Task: estimate the r²SCAN+rVV10 result for PbGe2Br6 (C2/m, monoclinic).
Answer: calculated band gap 2.5 eV

Task: estimate the HSE06 result for Ca6PtO8 (Fm-3m, cubic).
Answer: calculated band gap 3.6 eV